{"compound": "YSc6InN8", "space_group": "C2/m", "system": "biaxial ε∥ = +3%, (001) plane", "method": "SevenNet-0 (machine-learned potential)", "strain energy [meV per atom]": 22.89, "direction-averaged in-plane stress σip (positive for tension) [GPa]": 9.784}
{"compound": "Mg2HgSe2Te", "space_group": "Cm", "method": "QSGW", "calculated bandgap energy [eV]": 2.8}
{"compound": "C20H12N4S4", "space_group": "C2/c", "method": "DD-RSH-CAM", "calculated bandgap energy [eV]": 2.5}
{"compound": "CeAs5", "space_group": "P21/m", "method": "PBEsol+D4", "calculated bandgap energy [eV]": 0.0}
{"compound": "Cd6S5Se", "space_group": "R3m", "method": "PET-OMAD-S (machine-learned potential)", "bulk modulus K [GPa]": 59}
{"compound": "Mo3NbC2N2", "space_group": "R-3m", "method": "DFT (PBEsol)", "V/N [Å^3/atom]": 10}
{"compound": "Co2PtPd", "space_group": "P4/mmm", "system": "non-spin-polarized", "method": "HSE06 hybrid DFT", "DOS near EF (about ±0.4 eV) [states/eV per atom]": 1.003}
{"compound": "MgCdSTe", "space_group": "Amm2", "method": "HSE06 hybrid DFT", "calculated bandgap energy [eV]": 0.0}
{"compound": "CsTiSe2", "space_group": "C2/c", "system": "biaxial ε∥ = -2%, (100) plane", "method": "r2SCAN meta-GGA", "net magnetic moment μ [Bohr magnetons per atom]": 0.2}
{"compound": "CO2", "space_group": "Pa-3", "system": "-1.5% uniaxial strain along [110]", "method": "r2SCAN+D3(BJ)", "electron effective mass m* [m_0]": 0.70}
{"compound": "C15H7Cl2N4O2", "space_group": "P21/c", "method": "rVV10", "remark": "without LO-TO splitting", "maximum zone-center phonon frequency (no LO-TO splitting) [cm-1]": 3170}
{"compound": "CoAl2SO8", "space_group": "Cmmm", "system": "biaxial ε∥ = +1.6%, (001) plane", "method": "HSE06 hybrid DFT", "highest spin moment of any atom [μ_B]": 0.928, "direction-averaged in-plane stress σip (positive for tension) [GPa]": 6.731}
{"compound": "Ti3W2Rh", "space_group": "I4/mmm", "system": "ordered I4/mmm structure with 67% unlike-atom pairs", "method": "DFT-LDA", "remark": "doubtful: it includes the strain energy of another functional's geometry", "heat of formation [eV/atom]": -0.3}
{"compound": "Zr2NbSb", "space_group": "P4/mmm", "method": "r2SCAN meta-GGA", "calculated bandgap energy [eV]": 0.0}
{"compound": "ZrCu2Ga", "space_group": "P63/mmc", "method": "PET-MAD-S 1.6 (machine-learned potential)", "elastic tensor component C44 [GPa]": 66.75, "νH": 0.299, "speed of sound (longitudinal, polycrystalline) [km/s]": 5.074, "transverse wave speed cT in a polycrystalline solid [km/s]": 2.718, "elastic Debye temperature θD [K]": 365.5}
{"compound": "Mn7LiCu4", "space_group": "Pmm2", "method": "PBEsol+DMFT", "long-time d-shell moment in the paramagnet (maximum over sites) [μ_B]": 2.206, "max. d-shell μ_inst [μ_B]": 2.844}
{"compound": "TaNbS4", "space_group": "R3m", "method": "rVV10", "DOS near EF (about ±0.2 eV) [states/eV per atom]": 0.673, "GH [GPa]": 31.13, "VRH-averaged elastic modulus E [GPa]": 77.83, "elastic tensor component C11 [GPa]": 172.8, "elastic tensor component C12 [GPa]": 48.81, "elastic tensor component C13 [GPa]": 12.76}
{"compound": "NbW2MoS8", "space_group": "P3m1", "system": "+2.4% uniaxial strain along [1-100], other dimensions held", "method": "r2SCAN+rVV10", "mean NN distance [Å]": 2.426, "shortest S–X distance (X in the first shell) [Å]": 2.416, "distance from S to its farthest first-shell neighbor [Å]": 2.463}
{"compound": "Sr3Ni", "space_group": "P6322", "method": "r2SCAN+rVV10", "heat of formation [eV/atom]": 0.1}
{"compound": "Gd3Pb7", "space_group": "Cmmm", "method": "DFT (PBEsol)", "a [Å]": 4.532, "unit-cell parameter b [Å]": 26.80, "cell length c [Å]": 4.582, "density ρ [g cm⁻³]": 11.47, "mean NN distance [Å]": 3.214}
{"compound": "SiSn", "space_group": "P-3m1", "method": "HSE06 hybrid DFT", "remark": "doubtful", "calculated direct gap Eg,dir [eV]": 0.898}
{"compound": "Hg5CdS3Se3", "space_group": "P3m1", "method": "r2SCAN meta-GGA", "heat of formation [eV/atom]": -0.3}
{"compound": "Sn6PdSe2", "space_group": "P-62m", "method": "DFT-LDA", "remark": "doubtful: it includes the strain energy of another functional's geometry", "heat of formation [eV/atom]": -0.1}
{"compound": "Cs3Cu2I", "space_group": "P4/mmm", "method": "DFT-LDA", "remark": "without LO-TO splitting", "maximum zone-center phonon frequency (no LO-TO splitting) [cm-1]": 148}